Computed values

Q: What does PBEsol on HSE06 geometries give for Ca_In in cubic In2O3 (net charge 0, electron spin 1/2, host In site with 6 bonds to O averaging 2.18 Å, symmetry close to C1) (remark: a lower, rearranged state exists)?
A: The net spin on all the Ca atoms is 0.00 electrons, the net spin on all the In atoms is -0.01 electrons and the net spin on all the O atoms is 1.02 electrons.